C$_2$HfN$_2$Ta$_3$ in P3m1 by SevenNet-l3i5 (machine-learned potential) → formation energy -0.64 eV per atom
GeN$_2$OSi in P1, ordered, space group P1, 64% unlike pairs by DFT-PBE (remark: doubtful: it includes the strain energy of another functional's geometry) → formation energy -1.00 eV per atom
Ag$_3$Mn$_2$Na$_{11}$O$_9$ in P3 by PBE+U → formation energy -1.33 eV per atom
AlNiCu in P3m1 by DFT (r2SCAN) (remark: doubtful: it includes the strain energy of another functional's geometry) → formation energy -0.14 eV per atom
Al$_2$IrLi in Fm$\bar{3}$m by PET-OMat-S (machine-learned potential) → formation energy -0.74 eV per atom
InNa in R$\bar{3}$m by DFT-PBE → formation energy -0.06 eV per atom
AsC$_2$CuO$_6$ in R$\bar{3}$ by PBE+D3(BJ) (remark: doubtful: it includes the strain energy of another functional's geometry) → formation energy -0.99 eV per atom
Co$_3$FeMnNi$_3$ in Pmm2 by vdW-DF (remark: doubtful: it includes the strain energy of another functional's geometry) → formation energy 0.04 eV per atom
ordered In$_{0.25}$Ga$_{0.75}$N in P3m1 by DFT-PBE → formation energy -0.25 eV per atom
CoGe$_3$Mn$_4$ in P$\bar{3}$1m by DFT-PBE → formation energy -0.09 eV per atom
In2AlSb2As in P3m1 by DFT-PBEsol → formation energy -0.13 eV per atom
rhombohedral molybdenum disulfide by rev-vdW-DF2 → formation energy -1.06 eV per atom; vs experimental value: MoS2 (P63/mmc): formation enthalpy = -275 kJ/mol (298 K)
ordered HgTe$_{0.5}$S$_{0.5}$ in R$\bar{3}$m by DFT (LDA) (remark: doubtful: it includes the strain energy of another functional's geometry) → formation energy -0.21 eV per atom
C$_2$GeSn$_2$ in R3m by r²SCAN+rVV10 (remark: doubtful: it includes the strain energy of another functional's geometry) → formation energy 0.67 eV per atom
Au$_2$Mn in I4/mmm by DFT-PBE → formation energy -0.12 eV per atom
Te$_5$Tl$_2$ in I4/m by MACE-MPA-0 (machine-learned potential) → formation energy -0.07 eV per atom